Simulation summary

RPBE predicts that S diffusion along the coherent interface of Ir(111) with Ru(0001) (matched at 1:1 surface cells, rotated by 0°, Ru strained by 0.5% and 0.5%) (remark: the same calculation in r2SCAN missed its lab check; an idealized interface) has a diffusion barrier of the S_IrV_Ir pair along [-101] of 1.75 eV, a diffusion barrier of the S_IrV_Ir pair along [1-21] of 1.75 eV, an Em^[-101] (S interstitial/interstitialcy) of 0.93 eV and an Em^[1-21] (S interstitial/interstitialcy) of 0.93 eV.